## bixbyite Y2O3, Al_Y-V_O, charge -1, spin 1/2, on the Y site with 6 O at a mean 2.28 Å, about C1 symmetry, nucleus: O with 4 Y at 2.25 to 2.31 Å, 4.16 Å from the atom with the most spin
r²SCAN on HSE06 geometries results
remark: in a test radical the isotropic part was over 25% off the all-electron value
isotropic ¹⁷O hyperfine coupling a: -8.70 MHz
axial ¹⁷O hyperfine coupling b (A∥ = a + 2b): -1.89 MHz

## ferroelectric orthorhombic HfO2, C_O-Y_Hf, charge 0, spin 1/2, on the O site with 4 Hf at a mean 2.18 Å, about C1 symmetry, nucleus: O with 3 Hf at 2.04 to 2.14 Å, 2.68 Å from the atom with the most spin
DFT-HSE06 results
remark: the electron may be partly the host's own
isotropic ¹⁷O hyperfine coupling a: -12.3 MHz
axial ¹⁷O hyperfine coupling b (A∥ = a + 2b): -5.50 MHz
quadrupole coupling eQVzz/h of ¹⁷O: 1.65 MHz
field-gradient asymmetry η: 0.29
net spin on the atom (in its Voronoi cell): 0.037 electrons
net s spin on the atom (in its PAW sphere): 0.002 electrons

## alpha-quartz SiO2, Al_Si-S_O, charge +2, spin 1/2, about C1 symmetry, nucleus: O with 2 Si at 1.62 to 1.63 Å, 2.85 Å from the atom with the most spin
r²SCAN on HSE06 geometries results
remark: in a test radical the isotropic part was over 25% off the all-electron value
isotropic ¹⁷O hyperfine coupling a: -15.1 MHz
axial ¹⁷O hyperfine coupling b (A∥ = a + 2b): -5.10 MHz

## A-type La2O3, Sr_La-H_i, charge -1, spin 1/2, about Cs symmetry, nucleus: O with 3 La at 2.32 to 2.41 Å, 1 Sr at 2.44 Å and 1 H at 2.47 Å, 2.47 Å from the atom with the most spin, mean of 2 alike
DFT-HSE06 results
remark: this charge is never the stable one
isotropic ¹⁷O hyperfine coupling a: -13.2 MHz
axial ¹⁷O hyperfine coupling b (A∥ = a + 2b): -10.5 MHz
quadrupole coupling eQVzz/h of ¹⁷O: 0.55 MHz
field-gradient asymmetry η: 0.87
net spin on the atom (in its Voronoi cell): 0.059 electrons
net s spin on the atom (in its PAW sphere): 0.002 electrons

## baddeleyite (ZrO2), C_O-C_O, charge +1, spin 1/2, on the O site with 3 Zr at a mean 2.09 Å and the O site with 3 Zr at a mean 2.09 Å, about C1 symmetry, nucleus: O with 4 Zr at 2.16 to 2.28 Å, 2.97 Å from the atom with the most spin
r²SCAN on HSE06 geometries results
remark: in a test radical the isotropic part was over 25% off the all-electron value
isotropic ¹⁷O hyperfine coupling a: -5.66 MHz
axial ¹⁷O hyperfine coupling b (A∥ = a + 2b): -3.34 MHz

## monoclinic Ga2O3, C_O-Mg_Ga, charge +2, spin 1/2, on the O site with 3 Ga at a mean 1.91 Å and the Ga site with 6 O at a mean 2.00 Å, about C1 symmetry, nucleus: O with 1 C at 1.40 Å and 2 Ga at 1.95 to 2.05 Å, 1.4 Å from the atom with the most spin
PBEsol on HSE06 geometries results
isotropic ¹⁷O hyperfine coupling a: -22.1 MHz
axial ¹⁷O hyperfine coupling b (A∥ = a + 2b): -16.0 MHz
quadrupole coupling eQVzz/h of ¹⁷O: 8.04 MHz
net spin on the atom (in its Voronoi cell): 0.095 electrons

## hafnon (HfSiO4), Mn_Hf center, charge -1, spin 2, about C2v symmetry, nucleus: O with 1 Si at 1.63 Å, 1 Mn at 2.10 Å and 1 Hf at 2.21 Å, 2.1 Å from the atom with the most spin, mean of 2 alike
DD-PBE0 on HSE06 geometries results
isotropic ¹⁷O hyperfine coupling a: -7.96 MHz
axial ¹⁷O hyperfine coupling b (A∥ = a + 2b): -0.65 MHz
net spin on the atom (in its Voronoi cell): 0.021 electrons

## rutile TiO2 in P42/mnm, Mo on Ti's site, charge -1, spin 3/2, about D2h symmetry, nucleus: O with 3 Ti at 1.93 to 2.02 Å, 3.48 Å from the atom with the most spin, mean of 4 alike
DFT-HSE06 results
isotropic ¹⁷O hyperfine coupling a: -0.29 MHz
axial ¹⁷O hyperfine coupling b (A∥ = a + 2b): -0.25 MHz
net spin on the atom (in its Voronoi cell): 0.001 electrons
net p spin on the atom (in its PAW sphere): -0.002 electrons

## HfZrO4 in No. 7, Mg_Hf-N_O, polar orthorhombic phase, Hf and Zr in alternate (001) planes, charge +2, spin 1/2, on the O site with 2 Hf and 1 Zr at a mean 2.11 Å, about C1 symmetry, nucleus: O with 2 Hf at 2.10 to 2.36 Å and 2 Zr at 2.22 Å, 3.64 Å from the atom with the most spin
r²SCAN on HSE06 geometries results
remark: in a test radical the isotropic part was over 25% off the all-electron value
isotropic ¹⁷O hyperfine coupling a: -3.32 MHz
axial ¹⁷O hyperfine coupling b (A∥ = a + 2b): -1.45 MHz

## alpha-Al2O3 in No. 167, La_Al-La_Al, charge -1, spin 1/2, about C1 symmetry, nucleus: O with 3 Al at 1.79 to 1.98 Å and 1 La at 2.20 Å, 2.2 Å from the atom with the most spin
DD-PBE0 on HSE06 geometries results
isotropic ¹⁷O hyperfine coupling a: -44.9 MHz
axial ¹⁷O hyperfine coupling b (A∥ = a + 2b): -6.50 MHz
quadrupole coupling eQVzz/h of ¹⁷O: 3.77 MHz
net spin on the atom (in its Voronoi cell): 0.098 electrons

## MgO in No. 225, Pt_Mg center, charge -1, spin 1/2, about D4h symmetry, nucleus: O with 5 Mg at 1.89 to 2.08 Å, 2.45 Å from the atom with the most spin, mean of 2 alike
r²SCAN on HSE06 geometries results
remark: in a test radical the isotropic part was over 25% off the all-electron value
isotropic ¹⁷O hyperfine coupling a: 22.1 MHz
axial ¹⁷O hyperfine coupling b (A∥ = a + 2b): 1.91 MHz

## zincite (ZnO), Cu_Zn-Sn_Zn, charge +2, spin 1/2, about C1 symmetry, nucleus: O with 1 Sn at 1.95 Å, 2 Zn at 2.04 Å and 1 Cu at 2.30 Å, 2.3 Å from the atom with the most spin
DD-PBE0 on HSE06 geometries results
isotropic ¹⁷O hyperfine coupling a: 2.69 MHz
axial ¹⁷O hyperfine coupling b (A∥ = a + 2b): -0.62 MHz
quadrupole coupling eQVzz/h of ¹⁷O: -4.58 MHz
net spin on the atom (in its Voronoi cell): -0.001 electrons